First-principles data

TlGaUCl6 (P-31c)
functional: r2SCAN+U shifted to the HSE06 gap
direct absorption edge (α = 1 μm⁻¹): 3.53 eV
theoretical absorption onset energy minus bandgap: 0.83 eV
direct absorption edge (α = 10 μm⁻¹): 4.41 eV
linear absorption coefficient (direct transitions, 589 nm): 0.00 per μm
ideal PCE at 0.5 μm absorber thickness (direct transitions only): 2.1 %

MgGa4O7 (C2/c)
functional: r2SCAN shifted to the HSE06 gap
direct absorption edge (α = 1 μm⁻¹): 4.58 eV
theoretical absorption onset energy minus bandgap: 0.08 eV
direct absorption edge (α = 10 μm⁻¹): 5.44 eV
linear absorption coefficient (direct transitions, 589 nm): 0.00 per μm
ideal PCE at 0.5 μm absorber thickness (direct transitions only): 0.0 %

sodium hexachloroplumbate(IV) (R-3)
functional: r2SCAN+rVV10 shifted to the HSE06 gap
direct absorption edge (α = 1 μm⁻¹): 2.91 eV
theoretical absorption onset energy minus bandgap: 0.01 eV
direct absorption edge (α = 10 μm⁻¹): 3.24 eV
linear absorption coefficient (direct transitions, 589 nm): 0.00 per μm
ideal PCE at 0.5 μm absorber thickness (direct transitions only): 5.5 %

Cs2PtCl3F (Amm2)
functional: r2SCAN+rVV10 shifted to the HSE06 gap
direct absorption edge (α = 1 μm⁻¹): 5.53 eV
theoretical absorption onset energy minus bandgap: 1.81 eV
direct absorption edge (α = 10 μm⁻¹): 5.68 eV
linear absorption coefficient (direct transitions, 589 nm): 0.00 per μm
ideal PCE at 0.5 μm absorber thickness (direct transitions only): 0.0 %

Pb2(OH)2BrCl (Cm)
functional: r2SCAN shifted to the HSE06 gap+SOC
direct absorption edge (α = 1 μm⁻¹): 3.25 eV
theoretical absorption onset energy minus bandgap: 0.04 eV
direct absorption edge (α = 10 μm⁻¹): 4.00 eV
linear absorption coefficient (direct transitions, 589 nm): 0.00 per μm
ideal PCE at 0.5 μm absorber thickness (direct transitions only): 2.4 %

C2H3ClCuN (Pnma)
functional: r2SCAN+rVV10 shifted to the HSE06 gap
direct absorption edge (α = 1 μm⁻¹): 4.59 eV
theoretical absorption onset energy minus bandgap: 0.32 eV
direct absorption edge (α = 10 μm⁻¹): 4.72 eV
linear absorption coefficient (direct transitions, 589 nm): 0.00 per μm
ideal PCE at 0.5 μm absorber thickness (direct transitions only): 0.0 %

CsLi2TlCl6 (Cm)
functional: r2SCAN+rVV10 shifted to the HSE06 gap
direct absorption edge (α = 1 μm⁻¹): 3.49 eV
theoretical absorption onset energy minus bandgap: 0.20 eV
direct absorption edge (α = 10 μm⁻¹): 3.75 eV
linear absorption coefficient (direct transitions, 589 nm): 0.00 per μm
ideal PCE at 0.5 μm absorber thickness (direct transitions only): 1.3 %

Cs2LaGdO4 (P-3m1)
functional: r2SCAN shifted to the HSE06 gap
direct absorption edge (α = 1 μm⁻¹): 4.47 eV
theoretical absorption onset energy minus bandgap: 0.22 eV
direct absorption edge (α = 10 μm⁻¹): 5.33 eV
linear absorption coefficient (direct transitions, 589 nm): 0.00 per μm
ideal PCE at 0.5 μm absorber thickness (direct transitions only): 0.0 %

SrPbSiO4 (P2_12_12_1)
functional: r2SCAN shifted to the HSE06 gap
direct absorption edge (α = 1 μm⁻¹): 5.04 eV
theoretical absorption onset energy minus bandgap: 0.09 eV
direct absorption edge (α = 10 μm⁻¹): 5.07 eV
linear absorption coefficient (direct transitions, 589 nm): 0.00 per μm
ideal PCE at 0.5 μm absorber thickness (direct transitions only): 0.0 %

K4TeO5 (I4)
functional: r2SCAN shifted to the HSE06 gap
direct absorption edge (α = 1 μm⁻¹): 4.26 eV
theoretical absorption onset energy minus bandgap: 0.76 eV
direct absorption edge (α = 10 μm⁻¹): 4.90 eV
linear absorption coefficient (direct transitions, 589 nm): 0.00 per μm
ideal PCE at 0.5 μm absorber thickness (direct transitions only): 0.0 %

(NH4)2Ni(SO4)2·6H2O (P21/c)
functional: r2SCAN+U+rVV10 shifted to the HSE06 gap
direct absorption edge (α = 1 μm⁻¹): 6.84 eV
theoretical absorption onset energy minus bandgap: 0.33 eV
direct absorption edge (α = 10 μm⁻¹): 8.14 eV
linear absorption coefficient (direct transitions, 589 nm): 0.00 per μm
ideal PCE at 0.5 μm absorber thickness (direct transitions only): 0.0 %

zinc metagermanate (Pmma)
functional: r2SCAN shifted to the HSE06 gap
direct absorption edge (α = 1 μm⁻¹): 4.04 eV
theoretical absorption onset energy minus bandgap: 1.08 eV
direct absorption edge (α = 10 μm⁻¹): 5.20 eV
linear absorption coefficient (direct transitions, 589 nm): 0.00 per μm
ideal PCE at 0.5 μm absorber thickness (direct transitions only): 0.7 %